{"compound": "Hf₂O₅Pr₂S₂", "space_group": "No. 139", "method": "r2SCAN meta-GGA", "minimum Hf–O interatomic distance [Å]": 1.94, "minimum Pr–O interatomic distance [Å]": 2.58, "minimum Pr–S interatomic distance [Å]": 2.95}
{"compound": "CsFH₂", "space_group": "No. 59", "method": "r2SCAN+rVV10", "first-neighbor distance r(H–H) [Å]": 0.74, "minimum Cs–F interatomic distance [Å]": 2.91}
{"compound": "cesium oxide (Cs₇O)", "space_group": "No. 187", "method": "r2SCAN meta-GGA", "minimum Cs–O interatomic distance [Å]": 2.74, "first-neighbor distance r(Cs–Cs) [Å]": 3.77}
{"compound": "La-Mn compound LaMn₁₂", "space_group": "No. 119", "method": "r2SCAN meta-GGA", "first-neighbor distance r(Mn–Mn) [Å]": 2.53, "minimum La–Mn interatomic distance [Å]": 3.23}
{"compound": "Ni-Pd-Ag compound NiPd₆Ag", "space_group": "No. 123", "method": "r2SCAN meta-GGA", "minimum Ni–Pd interatomic distance [Å]": 2.68, "first-neighbor distance r(Pd–Pd) [Å]": 2.68, "minimum Pd–Ag interatomic distance [Å]": 2.77}
{"compound": "cesium strontium plutonium oxide (Cs₃SrPu₂O₉)", "space_group": "No. 8", "method": "r2SCAN+U", "minimum Pu–O interatomic distance [Å]": 1.90, "minimum Sr–O interatomic distance [Å]": 2.44, "minimum Cs–O interatomic distance [Å]": 3.08}
{"compound": "titanium arsenide (TiAs₂)", "space_group": "No. 140", "method": "r2SCAN meta-GGA", "first-neighbor distance r(As–As) [Å]": 2.41, "minimum Ti–As interatomic distance [Å]": 2.71}
{"compound": "Sr2SnAs2", "space_group": "P4/mbm", "method": "r2SCAN+rVV10", "first-neighbor distance r(As–As) [Å]": 2.63, "minimum Sn–As interatomic distance [Å]": 3.13, "minimum Sr–As interatomic distance [Å]": 3.17}
{"compound": "Ca-La-Co compound CaLa₂Co₂", "space_group": "No. 65", "method": "r2SCAN meta-GGA", "first-neighbor distance r(Co–Co) [Å]": 2.26, "minimum La–Co interatomic distance [Å]": 2.98, "minimum Ca–Co interatomic distance [Å]": 3.92}
{"compound": "Sr-Ir-Zn compound Sr₃Ir₂Zn₃", "space_group": "No. 63", "method": "r2SCAN meta-GGA", "minimum Ir–Zn interatomic distance [Å]": 2.51, "minimum Sr–Zn interatomic distance [Å]": 3.03}
{"compound": "As₂Cs₃O₈Sr", "space_group": "No. 12", "method": "r2SCAN meta-GGA", "minimum As–O interatomic distance [Å]": 1.69, "minimum Sr–O interatomic distance [Å]": 2.49, "minimum Cs–O interatomic distance [Å]": 2.96}
{"compound": "Ba3Sr3AuZn2", "space_group": "Imm2", "method": "r2SCAN meta-GGA", "minimum Sr–Zn interatomic distance [Å]": 3.33, "minimum Sr–Au interatomic distance [Å]": 3.40, "minimum Ba–Au interatomic distance [Å]": 3.47}
{"compound": "Zr5Au3S", "space_group": "P63/mcm", "method": "r2SCAN meta-GGA", "minimum Zr–S interatomic distance [Å]": 2.56, "first-neighbor distance r(Zr–Zr) [Å]": 2.81, "minimum Zr–Au interatomic distance [Å]": 2.94}
{"compound": "Cr-Ni-Rh compound CrNi₅Rh₂", "space_group": "No. 55", "method": "r2SCAN meta-GGA", "first-neighbor distance r(Ni–Ni) [Å]": 2.52, "minimum Cr–Rh interatomic distance [Å]": 2.53}
{"compound": "AuBa₆Br₂I₃", "space_group": "No. 12", "method": "r2SCAN+rVV10", "minimum Ba–Au interatomic distance [Å]": 3.22, "minimum Ba–Br interatomic distance [Å]": 3.33, "minimum Ba–I interatomic distance [Å]": 3.50}
{"compound": "CuIBr", "space_group": "P21/c", "method": "r2SCAN+U+rVV10", "minimum Cu–Br interatomic distance [Å]": 2.43, "minimum Cu–I interatomic distance [Å]": 2.53}
{"compound": "sodium calcium plutonium fluoride (NaCa₂PuF₈)", "space_group": "No. 139", "method": "r2SCAN meta-GGA", "minimum Ca–F interatomic distance [Å]": 2.36, "minimum Pu–F interatomic distance [Å]": 2.38, "minimum Na–F interatomic distance [Å]": 2.43}
{"compound": "Y4RuGe8", "space_group": "Pmm2", "method": "r2SCAN meta-GGA", "minimum Ru–Ge interatomic distance [Å]": 2.38, "first-neighbor distance r(Ge–Ge) [Å]": 2.54, "minimum Y–Ge interatomic distance [Å]": 2.94}
{"compound": "Sc2Ir3Al", "space_group": "Cmmm", "method": "r2SCAN meta-GGA", "minimum Ir–Al interatomic distance [Å]": 2.66, "minimum Sc–Ir interatomic distance [Å]": 2.69}
{"compound": "cesium yttrium gallium bromide (Cs₂YGaBr₆)", "space_group": "No. 14", "method": "r2SCAN+rVV10", "minimum Y–Br interatomic distance [Å]": 2.78, "minimum Ga–Br interatomic distance [Å]": 3.00, "minimum Cs–Br interatomic distance [Å]": 3.62}
{"compound": "C₁₂H₆Cl₄", "space_group": "No. 15", "method": "r2SCAN+rVV10", "minimum C–H interatomic distance [Å]": 1.08, "first-neighbor distance r(C–C) [Å]": 1.38, "minimum C–Cl interatomic distance [Å]": 1.74}
{"compound": "Cr-Ni-Zn compound CrNi₉Zn₂", "space_group": "No. 123", "method": "r2SCAN meta-GGA", "minimum Cr–Ni interatomic distance [Å]": 2.48, "first-neighbor distance r(Ni–Ni) [Å]": 2.48, "minimum Ni–Zn interatomic distance [Å]": 2.49}
{"compound": "La2MgPd4Si3", "space_group": "P-4m2", "method": "r2SCAN meta-GGA", "minimum Pd–Si interatomic distance [Å]": 2.44, "minimum Mg–Pd interatomic distance [Å]": 2.56, "minimum La–Pd interatomic distance [Å]": 3.28}
{"compound": "La-Al-Sn compound La₂Al₂Sn", "space_group": "No. 63", "method": "r2SCAN meta-GGA", "first-neighbor distance r(Al–Al) [Å]": 2.54, "minimum Al–Sn interatomic distance [Å]": 2.73, "minimum La–Sn interatomic distance [Å]": 3.31, "minimum La–Al interatomic distance [Å]": 3.37}
{"compound": "mercury phosphide (HgP₂)", "space_group": "No. 12", "method": "r2SCAN+rVV10", "first-neighbor distance r(P–P) [Å]": 2.21, "minimum Hg–P interatomic distance [Å]": 2.49}
{"compound": "cesium lead selenide (Cs₆PbSe₄)", "space_group": "No. 186", "method": "r2SCAN+rVV10", "minimum Pb–Se interatomic distance [Å]": 2.86, "minimum Cs–Se interatomic distance [Å]": 3.53}
{"compound": "Ba-Zn-Ga compound Ba₂Zn₂Ga", "space_group": "No. 12", "method": "r2SCAN meta-GGA", "first-neighbor distance r(Zn–Zn) [Å]": 2.51, "minimum Zn–Ga interatomic distance [Å]": 2.56, "minimum Ba–Zn interatomic distance [Å]": 3.27}
{"compound": "Ca-Pt-In-Sn compound CaPt₂InSn", "space_group": "No. 11", "method": "r2SCAN meta-GGA", "minimum Pt–Sn interatomic distance [Å]": 2.58, "minimum Pt–In interatomic distance [Å]": 2.71, "minimum Ca–Pt interatomic distance [Å]": 3.01}
{"compound": "Y-Ag-Zn compound YAg₃Zn", "space_group": "No. 11", "method": "r2SCAN meta-GGA", "minimum Ag–Zn interatomic distance [Å]": 2.55, "minimum Y–Zn interatomic distance [Å]": 3.12}
{"compound": "SrCuZn", "space_group": "C2/m", "method": "r2SCAN meta-GGA", "minimum Cu–Zn interatomic distance [Å]": 2.54, "minimum Sr–Cu interatomic distance [Å]": 3.11}
{"compound": "FeOF", "space_group": "P42/m", "method": "r2SCAN+U", "minimum Fe–O interatomic distance [Å]": 1.89, "minimum Fe–F interatomic distance [Å]": 2.09}
{"compound": "CaMg3", "space_group": "Cmcm", "method": "r2SCAN meta-GGA", "first-neighbor distance r(Mg–Mg) [Å]": 3.24, "minimum Ca–Mg interatomic distance [Å]": 3.36}